DFT results

compound & case & theory & change in perpendicular dipole moment per cell from the starting surface to the end of the step (positive towards the vacuum, any evolved gas removed) [e Å] \\
\hline
Si(110) surface with each topmost Si atom bonded to one H atom & etch step (*Si)(*SiH)2SiF + HF(g) + H2O(g) → (*SiH)2SiF2 + *SiH + H2O(g) (HF breaking the Si-Si back bond, with H2O as the proton's relay), in-plane cell area of 1.25 nm² & r²SCAN+rVV10 & -0.15 \\